Simulation summary

When polar o-ZrO<sub>2</sub> with 6.25% of the cations replaced by Sc and 1.56% of the O sites left vacant as compensation ((111) film, -3% biaxial strain, Zr<sub>30</sub>Sc<sub>2</sub>O<sub>63</sub> SQS cell, homogeneous polarization switching with polar and spacer layers interchanged) is calculated with LDA (remark: not checked against measurements), the energy barrier for polarization reversal is 32.9 meV per formula unit, the energy of the switched state relative to the initial state, with the dopant sites unchanged is 22.1 meV per formula unit and the spontaneous polarization P<sub>s</sub> (half the switched charge along c) is 58.4 μC/cm².

We ran LDA on ZrO<sub>2</sub> (Pca2₁) doped with Ce at 6.25% of the cation sublattice ((001) film under -1% biaxial strain, one quasirandom Zr<sub>30</sub>Ce<sub>2</sub>O<sub>64</sub> supercell, lowest of the unconstrained polarization-reversal paths found, 32 f.u. reversed) (remark: not checked against measurements) and found that its energy barrier for polarization reversal is 24.0 meV per formula unit.